First-principles data

MS-B86bl gives Co<sub>4</sub>NiRu in P-6m2, no. 187 a volume of 11 Å³/atom.
HSE06@PBE predicts that CaC2 in I4/mmm has a calculated band gap of 2.4 eV.
DFT (PBEsol) gives CuNi<sub>4</sub>Rh<sub>5</sub> in P4/mmm, no. 123 a density of states within about 0.2 eV of the Fermi level of 1.548 states/eV per atom, a shear modulus (Hill average) of 110.0 GPa, a Young's modulus (Hill average) of 288.2 GPa, an elastic constant C11 of 406.8 GPa, an elastic constant C12 of 154.3 GPa and an elastic constant C13 of 212.8 GPa.
HISS gives HfMoS<sub>6</sub>Sn in P3m1, no. 156 (at 2 GPa) a density of states within about 0.2 eV of the Fermi level of 0.142 states/eV per atom.